Relaxed structures from a DFT study of interstitial O at the Si core of the Lomer edge dislocation in SiC (F-43m)

They can include metastable forms and reference structures, such as a clean host or a free molecule. Learned potentials proposed many of the starting structures, and made any amorphous part.

The defect in the dipole's cell (C280OSi280, charge +2), relaxed in r2SCAN:
561
Lattice="15.3561 -15.482 -1.5404 15.3562 15.482 1.5401 0 0 12.3218" pbc="T T T"
Si 15.312 -13.82 0.001
C 13.911 -12.652 0.001
C 16.963 -12.726 0.001
Si 15.749 -9.397 0.001
Si 18.828 -9.444 0.001
Si 12.738 -9.318 0.001
Si 9.729 -9.204 0.001
C 20.432 -8.357 0
C 14.276 -8.264 0
C 17.313 -8.305 0
C 8.188 -8.189 0
C 11.27 -8.203 0
Si 6.649 -5.15 -0.003
Si 9.725 -5.15 -0.004
Si 12.741 -5.072 0
Si 15.739 -4.992 0
Si 18.826 -4.953 0
Si 21.969 -4.886 0
Si 25.119 -4.886 0.001
C 8.187 -4.157 -0.011
C 5.169 -4.056 0.003
C 11.205 -4.056 0.001
C 14.174 -3.907 0.001
C 17.222 -3.861 -0.001
C 20.343 -3.793 -0.001
C 26.744 -3.793 0.001
C 23.544 -3.696 0
Si 7.032 -1.038 -0.002
Si 9.34 -1.037 -0.003
Si 4.166 -0.68 0.001
Si 12.206 -0.679 -0.002
Si 1.117 -0.584 0.001
Si 15.255 -0.583 -0.002
Si 18.359 -0.518 -0.002
Si 28.728 -0.518 0.001
Si 21.551 -0.369 -0.001
Si 25.537 -0.369 0.001
C 15.063 -14.905 1.542
Si 14.074 -11.564 1.541
Si 17.123 -11.632 1.541
C 18.758 -10.564 1.54
C 15.662 -10.49 1.54
C 12.674 -10.373 1.54
Si 8.187 -7.175 1.539
Si 11.272 -7.181 1.539
Si 14.29 -7.196 1.54
Si 17.328 -7.195 1.54
Si 20.437 -7.209 1.54
Si 23.544 -7.215 1.54
C 6.641 -6.166 1.538
C 9.734 -6.166 1.538
C 12.781 -6.116 1.54
C 15.791 -6.083 1.54
C 18.87 -6.077 1.54
C 21.989 -6.04 1.54
Si 8.186 -3.166 1.538
Si 5.245 -3.014 1.542
Si 11.127 -3.013 1.54
Si 14.044 -2.822 1.539
Si 17.1 -2.761 1.539
Si 20.259 -2.671 1.539
Si 26.829 -2.671 1.541
Si 23.545 -2.543 1.54
C 6.766 -2.045 1.54
C 9.608 -2.044 1.538
C 3.922 -1.757 1.542
C 12.451 -1.755 1.54
C 15.47 -1.667 1.539
C 18.563 -1.611 1.539
C 28.524 -1.611 1.542
C 21.773 -1.48 1.539
C 25.314 -1.48 1.541
Si 6.234 1.437 1.538
Si 10.137 1.438 1.537
Si 3.047 1.599 1.541
Si 13.326 1.6 1.538
Si 16.418 1.662 1.538
Si 19.44 1.756 1.539
Si 27.649 1.757 1.542
Si 22.256 2.081 1.539
Si 24.833 2.081 1.541
C 8.188 2.406 1.538
C 4.775 2.652 1.54
C 11.599 2.652 1.539
C 14.768 2.755 1.54
C 17.821 2.829 1.54
C 20.706 3.047 1.54
C 26.382 3.048 1.541
C 23.544 3.322 1.54
Si 6.622 5.94 1.54
Si 9.753 5.94 1.54
Si 12.903 6.038 1.541
Si 15.982 6.086 1.541
Si 18.993 6.165 1.54
Si 22.002 6.278 1.54
C 8.187 7.104 1.54
C 11.299 7.124 1.541
C 14.417 7.175 1.542
C 17.455 7.217 1.542
C 20.461 7.279 1.541
Si 18.988 10.41 1.542
Si 12.905 10.529 1.542
Si 15.991 10.49 1.543
C 14.509 11.62 1.543
C 17.556 11.574 1.544
Si 15.312 -13.82 3.082
C 13.911 -12.652 3.081
C 16.963 -12.726 3.081
Si 15.748 -9.397 3.08
Si 18.828 -9.444 3.08
Si 12.737 -9.317 3.081
Si 9.728 -9.203 3.081
C 20.432 -8.357 3.08
C 14.276 -8.264 3.079
C 17.313 -8.306 3.079
C 8.188 -8.187 3.08
C 11.269 -8.201 3.08
Si 6.647 -5.153 3.081
Si 9.725 -5.154 3.08
Si 12.738 -5.071 3.079
Si 15.736 -4.991 3.079
Si 18.825 -4.952 3.079
Si 21.968 -4.886 3.08
Si 25.12 -4.886 3.081
C 8.187 -4.168 3.081
C 5.173 -4.055 3.082
C 11.202 -4.055 3.079
C 14.169 -3.904 3.079
C 17.219 -3.86 3.079
C 20.342 -3.792 3.079
C 26.745 -3.793 3.081
C 23.544 -3.696 3.08
Si 7.032 -1.038 3.081
Si 9.339 -1.038 3.08
Si 4.175 -0.675 3.082
Si 12.195 -0.674 3.079
Si 1.124 -0.582 3.082
Si 15.249 -0.581 3.079
Si 18.356 -0.517 3.079
Si 28.731 -0.517 3.082
Si 21.55 -0.369 3.079
Si 25.538 -0.369 3.082
C 5.896 0.38 3.081
C 10.478 0.38 3.08
C 2.794 0.517 3.082
C 13.579 0.517 3.079
C 16.668 0.578 3.079
C 19.764 0.674 3.079
C 27.324 0.674 3.082
C 22.729 1.068 3.08
C 24.36 1.068 3.081
Si 8.187 3.574 3.08
Si 4.906 3.759 3.081
Si 11.468 3.759 3.08
Si 14.607 3.85 3.08
Si 17.657 3.918 3.08
Si 20.61 4.099 3.08
Si 26.478 4.099 3.081
Si 23.544 4.287 3.081
C 6.595 4.777 3.081
C 9.78 4.777 3.08
C 12.973 4.918 3.08
C 16.069 4.991 3.081
C 19.058 5.108 3.081
C 22.015 5.273 3.08
C 25.074 5.272 3.081
Si 11.294 8.274 3.081
Si 14.403 8.287 3.082
Si 17.44 8.286 3.081
Si 20.457 8.302 3.079
C 9.742 9.441 3.081
C 12.861 9.404 3.082
C 15.94 9.398 3.083
C 18.95 9.366 3.082
Si 14.63 12.721 3.082
Si 17.684 12.66 3.082
C 16.26 13.813 3.082
C 15.058 -14.905 4.622
Si 14.072 -11.563 4.621
Si 17.119 -11.63 4.621
C 18.754 -10.561 4.62
C 15.66 -10.489 4.62
C 12.673 -10.372 4.62
Si 8.187 -7.175 4.622
Si 11.272 -7.181 4.621
Si 14.29 -7.196 4.62
Si 17.328 -7.195 4.619
Si 20.437 -7.209 4.62
Si 23.544 -7.215 4.621
C 6.641 -6.166 4.623
C 9.734 -6.166 4.623
C 12.781 -6.116 4.619
C 15.791 -6.083 4.618
C 18.869 -6.077 4.619
C 21.989 -6.04 4.62
Si 8.186 -3.166 4.623
Si 5.245 -3.014 4.62
Si 11.127 -3.014 4.619
Si 14.044 -2.822 4.619
Si 17.1 -2.761 4.619
Si 20.259 -2.671 4.62
Si 26.829 -2.671 4.622
Si 23.545 -2.543 4.621
C 6.766 -2.045 4.623
C 9.608 -2.044 4.621
C 3.922 -1.757 4.621
C 12.451 -1.755 4.619
C 15.47 -1.667 4.619
C 18.563 -1.611 4.619
C 28.523 -1.611 4.622
C 21.773 -1.48 4.62
C 25.314 -1.481 4.621
Si 6.235 1.437 4.624
Si 10.137 1.439 4.623
Si 3.047 1.599 4.623
Si 13.326 1.6 4.62
Si 16.418 1.662 4.619
Si 19.44 1.756 4.619
Si 27.649 1.757 4.622
Si 22.256 2.08 4.62
Si 24.833 2.081 4.622
C 8.188 2.406 4.623
C 4.775 2.652 4.622
C 11.599 2.652 4.621
C 14.768 2.755 4.62
C 17.821 2.829 4.62
C 20.707 3.047 4.62
C 26.382 3.048 4.621
C 23.544 3.322 4.621
Si 6.622 5.94 4.622
Si 9.753 5.94 4.621
Si 12.903 6.038 4.62
Si 15.983 6.086 4.62
Si 18.994 6.166 4.62
Si 22.002 6.279 4.62
C 8.187 7.104 4.621
C 11.299 7.124 4.621
C 14.418 7.175 4.621
C 17.455 7.217 4.621
C 20.463 7.281 4.621
Si 18.992 10.412 4.621
Si 12.907 10.53 4.622
Si 15.994 10.491 4.622
C 14.512 11.621 4.622
C 17.561 11.577 4.622
Si 15.302 -13.821 6.163
C 13.905 -12.65 6.161
C 16.951 -12.722 6.16
Si 15.748 -9.396 6.16
Si 18.826 -9.443 6.16
Si 12.738 -9.318 6.161
Si 9.728 -9.204 6.161
C 20.431 -8.357 6.16
C 14.276 -8.264 6.159
C 17.312 -8.305 6.16
C 8.188 -8.189 6.161
C 11.27 -8.203 6.16
Si 6.649 -5.15 6.165
Si 9.724 -5.151 6.164
Si 12.741 -5.072 6.159
Si 15.739 -4.992 6.158
Si 18.826 -4.953 6.159
Si 21.969 -4.886 6.16
Si 25.119 -4.886 6.161
C 8.187 -4.157 6.173
C 5.169 -4.057 6.16
C 11.205 -4.056 6.158
C 14.174 -3.907 6.157
C 17.222 -3.861 6.159
C 20.343 -3.793 6.16
C 26.744 -3.794 6.162
C 23.544 -3.696 6.161
Si 7.033 -1.038 6.164
Si 9.34 -1.037 6.163
Si 4.166 -0.68 6.163
Si 12.205 -0.678 6.16
Si 1.117 -0.584 6.163
Si 15.255 -0.584 6.16
Si 18.359 -0.518 6.16
Si 28.728 -0.518 6.163
Si 21.551 -0.369 6.16
Si 25.537 -0.369 6.162
C 5.887 0.373 6.162
C 10.487 0.374 6.16
C 2.788 0.515 6.163
C 13.586 0.515 6.16
C 16.672 0.577 6.16
C 19.766 0.673 6.16
C 27.322 0.674 6.162
C 22.729 1.068 6.16
C 24.36 1.068 6.162
Si 8.188 3.573 6.168
Si 4.902 3.762 6.162
Si 11.472 3.762 6.161
Si 14.611 3.852 6.159
Si 17.659 3.919 6.159
Si 20.611 4.099 6.16
Si 26.478 4.099 6.161
Si 23.544 4.287 6.161
C 6.593 4.778 6.162
C 9.782 4.778 6.161
C 12.977 4.92 6.16
C 16.072 4.993 6.16
C 19.059 5.109 6.16
C 22.015 5.273 6.16
C 25.073 5.273 6.161
Si 11.294 8.273 6.161
Si 14.403 8.287 6.161
Si 17.44 8.286 6.161
Si 20.457 8.302 6.162
C 9.742 9.441 6.161
C 12.862 9.404 6.161
C 15.94 9.398 6.161
C 18.95 9.366 6.161
Si 14.63 12.721 6.162
Si 17.684 12.659 6.162
C 16.26 13.813 6.162
C 15.033 -14.906 7.702
Si 14.07 -11.563 7.702
Si 17.117 -11.63 7.702
C 18.752 -10.56 7.701
C 15.658 -10.488 7.701
C 12.673 -10.372 7.701
Si 8.187 -7.176 7.701
Si 11.274 -7.183 7.701
Si 14.291 -7.197 7.7
Si 17.329 -7.195 7.7
Si 20.437 -7.208 7.701
Si 23.544 -7.215 7.701
C 6.639 -6.17 7.702
C 9.736 -6.17 7.701
C 12.782 -6.117 7.699
C 15.792 -6.083 7.699
C 18.87 -6.077 7.7
C 21.989 -6.04 7.701
Si 8.186 -3.154 7.722
Si 5.23 -3.021 7.699
Si 11.143 -3.021 7.697
Si 14.058 -2.827 7.697
Si 17.107 -2.763 7.699
Si 20.262 -2.671 7.7
Si 26.826 -2.671 7.702
Si 23.545 -2.543 7.701
C 6.753 -2.045 7.712
C 9.621 -2.044 7.71
C 3.901 -1.765 7.701
C 12.473 -1.763 7.698
C 15.483 -1.671 7.699
C 18.57 -1.612 7.7
C 28.517 -1.613 7.702
C 21.776 -1.48 7.7
C 25.311 -1.481 7.702
Si 6.186 1.421 7.713
Si 10.185 1.422 7.712
Si 3.023 1.597 7.705
Si 13.349 1.598 7.702
Si 16.428 1.662 7.7
Si 19.444 1.756 7.7
Si 27.644 1.757 7.703
Si 22.257 2.081 7.7
Si 24.833 2.081 7.702
C 8.189 2.416 7.706
C 4.755 2.658 7.701
C 11.62 2.658 7.7
C 14.781 2.759 7.699
C 17.827 2.831 7.7
C 20.708 3.048 7.7
C 26.381 3.049 7.701
C 23.544 3.323 7.701
Si 6.62 5.94 7.702
Si 9.755 5.94 7.702
Si 12.904 6.039 7.701
Si 15.983 6.086 7.7
Si 18.993 6.165 7.7
Si 22.002 6.279 7.701
C 8.187 7.104 7.702
C 11.3 7.125 7.701
C 14.419 7.176 7.701
C 17.455 7.217 7.702
C 20.462 7.279 7.701
Si 18.988 10.41 7.701
Si 12.905 10.529 7.702
Si 15.991 10.49 7.701
C 14.509 11.62 7.702
C 17.556 11.574 7.7
Si 15.302 -13.821 9.242
C 13.905 -12.65 9.243
C 16.95 -12.722 9.243
Si 15.748 -9.396 9.242
Si 18.827 -9.443 9.242
Si 12.738 -9.318 9.242
Si 9.729 -9.204 9.242
C 20.431 -8.356 9.241
C 14.276 -8.264 9.241
C 17.313 -8.305 9.241
C 8.188 -8.189 9.242
C 11.27 -8.203 9.241
Si 6.644 -5.156 9.242
Si 9.729 -5.157 9.241
Si 12.743 -5.073 9.24
Si 15.74 -4.992 9.24
Si 18.827 -4.953 9.24
Si 21.969 -4.886 9.241
Si 25.119 -4.886 9.242
C 8.187 -4.175 9.242
C 5.167 -4.059 9.243
C 11.207 -4.058 9.24
C 14.176 -3.907 9.24
C 17.224 -3.861 9.24
C 20.344 -3.793 9.24
C 26.743 -3.794 9.242
C 23.544 -3.696 9.241
Si 6.811 -1.036 9.242
Si 9.561 -1.036 9.241
Si 4.078 -0.675 9.243
Si 12.294 -0.673 9.24
Si 1.087 -0.583 9.243
Si 15.286 -0.583 9.24
Si 18.37 -0.517 9.24
Si 28.717 -0.517 9.243
Si 21.554 -0.368 9.24
Si 25.534 -0.368 9.243
O 8.187 -0.196 9.243
C 5.704 0.365 9.242
C 10.669 0.366 9.241
C 2.718 0.516 9.243
C 13.656 0.517 9.241
C 16.697 0.577 9.24
C 19.775 0.673 9.24
C 27.313 0.673 9.242
C 22.73 1.069 9.241
C 24.358 1.069 9.242
Si 8.187 3.572 9.241
Si 4.898 3.763 9.242
Si 11.476 3.763 9.241
Si 14.614 3.852 9.241
Si 17.661 3.919 9.24
Si 20.611 4.099 9.24
Si 26.477 4.1 9.242
Si 23.544 4.287 9.241
C 6.59 4.779 9.242
C 9.785 4.779 9.241
C 12.979 4.921 9.241
C 16.074 4.993 9.242
C 19.06 5.109 9.242
C 22.015 5.273 9.241
C 25.073 5.273 9.242
Si 11.294 8.274 9.242
Si 14.402 8.287 9.242
Si 17.439 8.286 9.242
Si 20.456 8.3 9.241
C 9.742 9.441 9.242
C 12.861 9.404 9.242
C 15.939 9.398 9.242
C 18.948 9.365 9.242
Si 14.623 12.719 9.242
Si 17.671 12.655 9.24
C 16.247 13.81 9.242
C 15.059 -14.905 10.783
Si 14.072 -11.563 10.783
Si 17.119 -11.63 10.783
C 18.754 -10.561 10.783
C 15.66 -10.488 10.782
C 12.674 -10.372 10.782
Si 8.187 -7.176 10.782
Si 11.274 -7.183 10.782
Si 14.291 -7.196 10.782
Si 17.329 -7.195 10.782
Si 20.437 -7.209 10.781
Si 23.544 -7.215 10.781
C 6.639 -6.17 10.782
C 9.736 -6.17 10.782
C 12.782 -6.116 10.781
C 15.792 -6.083 10.781
C 18.87 -6.077 10.781
C 21.989 -6.04 10.781
Si 8.186 -3.154 10.762
Si 5.229 -3.021 10.786
Si 11.143 -3.021 10.784
Si 14.058 -2.827 10.783
Si 17.108 -2.762 10.781
Si 20.262 -2.671 10.781
Si 26.826 -2.671 10.783
Si 23.545 -2.543 10.782
C 6.753 -2.045 10.772
C 9.621 -2.044 10.771
C 3.901 -1.765 10.785
C 12.473 -1.763 10.782
C 15.483 -1.671 10.781
C 18.57 -1.612 10.78
C 28.517 -1.613 10.783
C 21.776 -1.48 10.781
C 25.311 -1.481 10.783
Si 6.185 1.421 10.771
Si 10.186 1.422 10.77
Si 3.023 1.597 10.781
Si 13.349 1.598 10.778
Si 16.428 1.662 10.779
Si 19.444 1.756 10.78
Si 27.644 1.757 10.783
Si 22.257 2.081 10.78
Si 24.833 2.081 10.783
C 8.188 2.415 10.777
C 4.755 2.658 10.783
C 11.619 2.658 10.782
C 14.781 2.759 10.782
C 17.827 2.831 10.782
C 20.708 3.048 10.781
C 26.381 3.049 10.782
C 23.544 3.323 10.782
Si 6.62 5.94 10.781
Si 9.754 5.94 10.781
Si 12.904 6.039 10.782
Si 15.983 6.086 10.782
Si 18.993 6.165 10.781
Si 22.002 6.279 10.781
C 8.187 7.104 10.781
C 11.3 7.125 10.782
C 14.418 7.176 10.783
C 17.455 7.218 10.783
C 20.461 7.279 10.782
Si 18.986 10.409 10.783
Si 12.904 10.529 10.783
Si 15.99 10.49 10.783
C 14.507 11.62 10.783
C 17.554 11.574 10.783
C 5.886 0.372 12.322
C 10.488 0.373 12.321
C 2.788 0.515 12.323
C 13.586 0.515 12.32
C 16.672 0.577 12.321
C 19.766 0.674 12.321
C 27.322 0.674 12.323
C 22.729 1.068 12.321
C 24.36 1.068 12.323
Si 8.187 3.573 12.315
Si 4.902 3.762 12.322
Si 11.472 3.763 12.321
Si 14.611 3.852 12.322
Si 17.659 3.919 12.321
Si 20.611 4.099 12.321
Si 26.478 4.099 12.323
Si 23.544 4.287 12.322
C 6.593 4.778 12.321
C 9.782 4.778 12.321
C 12.977 4.92 12.323
C 16.072 4.993 12.323
C 19.059 5.109 12.323
C 22.015 5.273 12.322
C 25.073 5.273 12.322
Si 11.294 8.274 12.322
Si 14.402 8.287 12.323
Si 17.439 8.286 12.323
Si 20.456 8.3 12.322
C 9.742 9.441 12.322
C 12.861 9.404 12.323
C 15.939 9.398 12.324
C 18.948 9.365 12.324
Si 14.623 12.719 12.324
Si 17.671 12.655 12.326
C 16.247 13.81 12.324
